Computed values

* SrPdNiGa5 (space group Imm2, orthorhombic): PET-OMat-S (machine-learned potential) minimum optical phonon frequency ω_min at the Γ point (imaginary modes negative) 54.51 cm^-1
* SnF4 (space group C2/c): HSE06+D3 theoretical minimum vertical band gap 4.854 eV
* MgPt5Pd2 (space group I4/mmm, tetragonal): PBEsol cell volume per atom 14.8 A^3/atom
* CaCrO2 (space group P4/mmm, tetragonal), fixed CaCuO2 cell: r2SCAN-L DOS within ~0.2 eV of E_F 0.544 states/eV per atom, ⟨v_F⟩ 2.524 10⁵ m/s, spin polarization near the Fermi level 76.57 %, highest spin moment of any atom 2.590 Bohr magnetons
* Pt2ZrS3Te3 (space group P3m1, trigonal): LDA DOS within ~0.2 eV of E_F 0.422 states/eV per atom
* YbFe2O4 (space group C2/m, monoclinic): PBEsol (remark: 4f moments left out) highest spin moment of any atom 3.513 Bohr magnetons
* Sn3Ge7Pb2 (space group Cm, monoclinic): PET-OMAD-S (machine-learned potential) cell volume per atom 28.6 A^3/atom
* Cd3ZnS2Te2 (space group P3m1): AK13 average electron effective mass 0.26 m0
* Hf4SnS6Se4 (space group P3m1), at 0.5 GPa: r2SCAN+D3(BJ) theoretical E_g 0.87 eV
* Cs3SbO4 (space group Imm2), on the lattice of Cs3BiO4: B1WC theoretical E_g 4.17 eV
* PbAt2 (space group R-3m): LDA average electron effective mass 0.17 m0
* Hg7S6Te (space group R-3m, rhombohedral): PET-MAD-S 1.6 (machine-learned potential) (remark: without LO-TO splitting) highest-frequency Γ mode without LO–TO splitting 239 cm^-1
* C12H12Br4CuN2 (space group P-1, triclinic): HSE06+D3(BJ) formation enthalpy -0.16 eV atom⁻¹
* NaCl3 (space group R-3m), -0.5% uniaxial strain along [1-100]: HSE06 theoretical minimum vertical band gap 3.943 eV
* Ce3Co2Zn2 (space group C2/m, monoclinic): PBEsol Ce-site bond distance averaged over the first neighbor shell 2.968 angstrom
* Mg3CoO6 (space group R-3, rhombohedral), fixed Mg3IrO6 cell: HSE06 magnetic moment 0.30 Bohr magnetons per atom
* Al3PtAu2 (space group P4/mmm): r²SCAN formation enthalpy -0.50 eV atom⁻¹
* Al2Se5 (space group C2/m, monoclinic), P = 4.5 GPa: rVV10 theoretical minimum vertical band gap 1.434 eV
* CaAg2 (space group P6/mmm, hexagonal): PBEsol single-crystal elastic constant C13 33.62 GPa, single-crystal elastic constant C33 42.67 GPa, single-crystal elastic constant C44 20.12 GPa, Poisson's ratio from the Hill-averaged bulk and shear moduli 0.335, polycrystalline longitudinal elastic wave velocity v_l 3.457 km s⁻¹, transverse elastic wave velocity in the polycrystal 1.722 km s⁻¹
* rhombohedral WS2, shear strain of +1.5% between the [1-100] and [11-20] directions: rev-vdW-DF2 theoretical minimum vertical band gap 1.866 eV [experiment: unstrained WS2 (3R, R3m): smallest direct gap 2.06 eV (77 K, A exciton transition energy, exciton binding not added)]
* LaTiNi2Ge2 (space group P-3m1, trigonal): BEEF-vdW DOS within ~0.2 eV of E_F 0.702 states/eV per atom
* BiGa2FeO6 (space group R3, rhombohedral): PBEsol (remark: not the ground state) cell volume per atom 11.0 A^3/atom
* TaSiC2 (space group P3m1, trigonal), biaxially strained by -0.8% in the (0001) plane: PBEsol theoretical E_g 0.00 eV
* HfFe3PtNi (space group Pmm2), at 2.5 GPa: LDA DOS within ~0.2 eV of E_F 1.169 states/eV per atom, spin polarization near the Fermi level -47.70 %, highest spin moment of any atom 2.385 Bohr magnetons
* CrNb9 (space group P4/mmm): SevenNet-l3i5 (machine-learned potential) cell volume per atom 17.7 A^3/atom
* Ni3AgCu4 (space group P2/m): mBEEF (remark: doubtful: it includes the strain energy of another functional's geometry) formation enthalpy 0.12 eV atom⁻¹
* Cd4SnSiO8 (space group P2/m, monoclinic): PBEsol average electron effective mass 0.16 m0
* chalcopyrite MgSiAs2 (space group I-42d): optB86b-vdW strong-absorption edge at α = 10 × 10⁴ cm⁻¹ 2.136 eV, reflectivity R(λ = 589 nm) 40.42 %, n(589 nm) 4.458, extinction coefficient at 589 nm 0.371, n(193 nm) 1.259, extinction coefficient at 193 nm 2.530
* MnB2 (space group P6/mmm): HSE06 DOS within ~0.4 eV of E_F 0.060 states/eV per atom, highest spin moment of any atom 3.319 Bohr magnetons [experiment: ordered moment 2.6 μB (for Mn, 77 K)]
* Ba2CoLiN (space group P4/mmm, tetragonal): HSE06 single-crystal elastic constant C33 221.0 GPa, single-crystal elastic constant C44 17.65 GPa, Poisson's ratio from the Hill-averaged bulk and shear moduli 0.265, polycrystalline longitudinal elastic wave velocity v_l 4.151 km s⁻¹, transverse elastic wave velocity in the polycrystal 2.347 km s⁻¹, Θ_D (elastic) 269.5 K
* La2Zr2O7 (space group Fd-3m), +2.4% biaxial strain in the (111) plane, other dimensions held: PBEsol (remark: doubtful) directionally averaged hole effective mass (harmonic mean) 0.875 m0
* B7N5P2 (space group R3m), +1.5% biaxial strain in the (11-20) plane: PBEsol cell volume per atom 7.5 A^3/atom